Calculated properties

[r2SCAN+rVV10] brookite TiO2 with 2 Ca for Ti and 2 O vacancies in 8 formula units, most stable configuration found, fully relaxed cell, P21 symmetry (remark: not checked against measurements; the brookite cell is probably only metastable; the brookite cell is partly reconstructed; the brookite cell's phonons weren't tested): mean titanium–ligand distance = 1.916 Å, effective coordination number of Ti = 5.1, mean calcium–ligand distance = 2.284 Å, effective coordination number of Ca = 4.8
[r2SCAN+rVV10] TiO2/HfO2 superlattice (rutile phase, (100) stacking), stacking: 3/1 cation planes, applied stress: none, space group: P2 (remark: not checked against measurements): mean titanium–ligand distance = 1.956 Å, shortest nearest-neighbour bond length at Ti sites = 1.884 Å, effective coordination number of Ti = 5.7, maximum titanium offset with respect to its site in the ideal structure = 0.14 Å, mean hafnium–ligand distance = 2.060 Å, shortest nearest-neighbour bond length at Hf sites = 2.044 Å
[r2SCAN+rVV10] (Al, Ta) co-doped rutile TiO2 with 2 Al and 2 Ta on Ti sites in 8 formula units, lowest arrangement found, stress-free, space group Imma (remark: not checked against measurements): mean titanium–ligand distance = 1.949 Å, shortest nearest-neighbour bond length at Ti sites = 1.897 Å, effective coordination number of Ti = 5.8, maximum titanium offset with respect to its site in the ideal structure = 0.11 Å, mean aluminum–ligand distance = 1.921 Å, shortest nearest-neighbour bond length at Al sites = 1.901 Å
[r2SCAN+rVV10] anatase cell of 8 TiO2 units in which strontium replaces 2 of the titanium atoms and 2 oxygen atoms are missing, stress-free P-1 cell, most stable atomic arrangement found (remark: not checked against measurements; the anatase cell is probably only metastable; the anatase cell is partly reconstructed): mean titanium–ligand distance = 1.870 Å, shortest nearest-neighbour bond length at Ti sites = 1.726 Å, effective coordination number of Ti = 4.5, maximum titanium offset with respect to its site in the ideal structure = 0.52 Å, mean strontium–ligand distance = 2.474 Å, shortest nearest-neighbour bond length at Sr sites = 2.355 Å
[r2SCAN+rVV10] TiO2 in the anatase structure with 1 interstitial Ga accompanying 3 Ga-for-Ti substitution per 12 formula units, most stable configuration found, fully relaxed cell, P1 symmetry (remark: not checked against measurements): mean titanium–ligand distance = 1.943 Å, shortest nearest-neighbour bond length at Ti sites = 1.797 Å, effective coordination number of Ti = 5.7, maximum titanium offset with respect to its site in the ideal structure = 0.19 Å, mean gallium–ligand distance = 1.951 Å, shortest nearest-neighbour bond length at Ga sites = 1.886 Å
[r2SCAN+rVV10] α-PbO2-type TiO2 with 1 Sc for Ti and 1 F for O in 8 formula units, lowest arrangement found, stress-free, space group P1 (remark: not checked against measurements; the α-PbO2-type cell's phonons weren't tested): mean titanium–ligand distance = 1.936 Å, effective coordination number of Ti = 5.4, mean scandium–ligand distance = 2.063 Å, effective coordination number of Sc = 5.9
[r2SCAN+rVV10] anatase-phase TiO2 in which 2 Sc and 2 Ta replace Ti atoms in a cell of 8 formula units, stress-free P-1 cell, most stable atomic arrangement found (remark: not checked against measurements): mean titanium–ligand distance = 1.956 Å, effective coordination number of Ti = 5.9, mean scandium–ligand distance = 2.067 Å, effective coordination number of Sc = 5.9, mean tantalum–ligand distance = 1.969 Å, effective coordination number of Ta = 5.8
[r2SCAN+rVV10] perovskite SrTiO3 with 1 Ga and 1 Nb both substituting for Ti per 4 formula units, most stable configuration found, fully relaxed cell, P4 symmetry (remark: not checked against measurements): mean titanium–ligand distance = 1.954 Å, shortest nearest-neighbour bond length at Ti sites = 1.888 Å, effective coordination number of Ti = 5.9, maximum titanium offset with respect to its site in the ideal structure = 0.06 Å, maximum oxygen offset with respect to its site in the ideal structure = 0.34 Å
[r2SCAN+rVV10] TiO2/SnO2 superlattice (rutile phase, (110) stacking), 2/2 cation-plane stacking, zero stress, P-1 symmetry (remark: not checked against measurements): mean titanium–ligand distance = 1.952 Å, shortest nearest-neighbour bond length at Ti sites = 1.825 Å, effective coordination number of Ti = 5.3, maximum titanium offset with respect to its site in the ideal structure = 0.22 Å, mean tin–ligand distance = 2.038 Å, shortest nearest-neighbour bond length at Sn sites = 2.021 Å
[r2SCAN+rVV10] TiO2/GeO2 superlattice (rutile phase, (100) stacking), 2 and 1 cation planes in turn, stress-free, space group Pnnm (remark: not checked against measurements): mean titanium–ligand distance = 1.947 Å, shortest nearest-neighbour bond length at Ti sites = 1.910 Å, effective coordination number of Ti = 5.9, maximum titanium offset with respect to its site in the ideal structure = 0.04 Å, mean germanium–ligand distance = 1.899 Å, shortest nearest-neighbour bond length at Ge sites = 1.885 Å
[r2SCAN+rVV10] rutile TiO2 with 1 Be for Ti and 1 W for Ti in 8 formula units, lowest arrangement found, stress-free, space group P1 (remark: not checked against measurements; the rutile cell is partly reconstructed): mean titanium–ligand distance = 1.931 Å, shortest nearest-neighbour bond length at Ti sites = 1.776 Å, effective coordination number of Ti = 5.4, maximum titanium offset with respect to its site in the ideal structure = 0.26 Å, mean tungsten–ligand distance = 1.895 Å, shortest nearest-neighbour bond length at W sites = 1.766 Å
[r2SCAN+rVV10] TiO2/GeO2 superlattice (rutile phase, (001) stacking), 3 and 1 cation planes in turn, stress-free, space group Amm2 (remark: not checked against measurements): mean titanium–ligand distance = 1.948 Å, shortest nearest-neighbour bond length at Ti sites = 1.888 Å, effective coordination number of Ti = 5.9, maximum titanium offset with respect to its site in the ideal structure = 0.12 Å, mean germanium–ligand distance = 1.899 Å, shortest nearest-neighbour bond length at Ge sites = 1.889 Å
[r2SCAN+rVV10] rutile-phase TiO2 containing 2 Sc in place of Ti and 1 vacant O site per 8 formula units, lowest arrangement found, (110) film clamped to the lattice of RuO2, space group Imm2 (remark: not checked against measurements; for one orientation of the dopants): mean titanium–ligand distance = 1.891 Å, shortest nearest-neighbour bond length at Ti sites = 1.759 Å, effective coordination number of Ti = 5, maximum titanium offset with respect to its site in the ideal structure = 0.41 Å, mean scandium–ligand distance = 2.098 Å, shortest nearest-neighbour bond length at Sc sites = 2.072 Å
[r2SCAN+rVV10] anatase TiO2 co-doped with 1 Ba on Ti and 2 F on O sites per 16 formula units, stress-free P-4m2 cell, most stable atomic arrangement found (remark: not checked against measurements): mean titanium–ligand distance = 1.937 Å, effective coordination number of Ti = 5.7, mean barium–ligand distance = 2.522 Å, effective coordination number of Ba = 6
[r2SCAN+rVV10] rutile TiO2, P21/c film, (101) orientation, in-plane lattice interpolated 50% from unstrained toward RhO2 (remark: not checked against measurements): mean titanium–ligand distance = 1.950 Å, shortest nearest-neighbour bond length at Ti sites = 1.941 Å, effective coordination number of Ti = 6, maximum titanium offset with respect to its site in the ideal structure = 0.00 Å, maximum oxygen offset with respect to its site in the ideal structure = 0.03 Å
[r2SCAN+rVV10] anatase TiO2 with 1 Er for Ti and 1 interstitial H in 8 formula units, lowest arrangement found, stress-free, space group Cm (remark: not checked against measurements): mean titanium–ligand distance = 1.940 Å, effective coordination number of Ti = 5.7, mean erbium–ligand distance = 2.188 Å, effective coordination number of Er = 5.8, mean hydrogen–ligand distance = 0.972 Å, effective coordination number of H = 1
[r2SCAN+rVV10] anatase-type TiO2, (100) film coherently strained by +2% in plane, Imma space group (remark: not checked against measurements): mean titanium–ligand distance = 1.954 Å, shortest nearest-neighbour bond length at Ti sites = 1.913 Å, effective coordination number of Ti = 5.9, maximum titanium offset with respect to its site in the ideal structure = 0.04 Å, maximum oxygen offset with respect to its site in the ideal structure = 0.03 Å
[r2SCAN+rVV10] 8-formula-unit cell of α-PbO2-phase TiO2 containing 1 Al and 1 P in place of Ti atoms, most stable configuration found, fully relaxed cell, C2 symmetry (remark: not checked against measurements; the α-PbO2-type cell's phonons weren't tested): mean titanium–ligand distance = 1.938 Å, effective coordination number of Ti = 5.5, mean phosphorus–ligand distance = 1.719 Å, effective coordination number of P = 5.9, mean aluminum–ligand distance = 1.880 Å, effective coordination number of Al = 5.9
[r2SCAN+rVV10] α-PbO2-type TiO2 with 2 Pb for Ti and 2 O vacancies in 8 formula units, most stable configuration found, fully relaxed cell, P1 symmetry (remark: not checked against measurements; the α-PbO2-type cell is probably only metastable; the α-PbO2-type cell is partly reconstructed; the α-PbO2-type cell's phonons weren't tested): mean titanium–ligand distance = 1.890 Å, effective coordination number of Ti = 4.5, mean lead–ligand distance = 2.432 Å, effective coordination number of Pb = 5
[r2SCAN+rVV10] rutile-phase TiO2 containing 1 Zn in place of Ti and 1 vacant O site per 12 formula units, configuration: lowest-energy found, stress: none, space group: Pm (remark: not checked against measurements): mean titanium–ligand distance = 1.939 Å, shortest nearest-neighbour bond length at Ti sites = 1.747 Å, effective coordination number of Ti = 5.6, maximum titanium offset with respect to its site in the ideal structure = 0.37 Å, mean zinc–ligand distance = 1.989 Å, shortest nearest-neighbour bond length at Zn sites = 1.950 Å
[r2SCAN+rVV10] rutile TiO2 with 1 Lu for Ti and 1 interstitial H in 8 formula units, lowest arrangement found, stress-free, space group P1 (remark: not checked against measurements): mean titanium–ligand distance = 1.942 Å, shortest nearest-neighbour bond length at Ti sites = 1.838 Å, effective coordination number of Ti = 5.5, maximum titanium offset with respect to its site in the ideal structure = 0.23 Å, mean lutetium–ligand distance = 2.152 Å, shortest nearest-neighbour bond length at Lu sites = 2.126 Å
[r2SCAN+rVV10] anatase-phase TiO2 in which 1 Ca and 2 Ta replace Ti atoms in a cell of 8 formula units, most stable configuration found, fully relaxed cell, P1 symmetry (remark: not checked against measurements): mean titanium–ligand distance = 1.933 Å, shortest nearest-neighbour bond length at Ti sites = 1.757 Å, effective coordination number of Ti = 5.5, maximum titanium offset with respect to its site in the ideal structure = 0.29 Å, mean tantalum–ligand distance = 1.971 Å, shortest nearest-neighbour bond length at Ta sites = 1.901 Å
[r2SCAN+rVV10] anatase TiO2 co-doped with 1 Dy on Ti and 1 F on O sites per 8 formula units, lowest-energy configuration found, relaxed to zero stress, space group Cm (remark: not checked against measurements; the anatase cell is probably only metastable): mean titanium–ligand distance = 1.937 Å, effective coordination number of Ti = 5.8, mean dysprosium–ligand distance = 2.219 Å, effective coordination number of Dy = 5.7
[r2SCAN+rVV10] rutile-type TiO2 with 1 Si substituted for Ti per 8 formula units, pseudomorphic (110) layer on MoO2, Cm symmetry (remark: not checked against measurements; for one orientation of the dopants): mean titanium–ligand distance = 1.921 Å, shortest nearest-neighbour bond length at Ti sites = 1.791 Å, effective coordination number of Ti = 5.4, maximum titanium offset with respect to its site in the ideal structure = 0.28 Å, mean silicon–ligand distance = 1.738 Å, shortest nearest-neighbour bond length at Si sites = 1.697 Å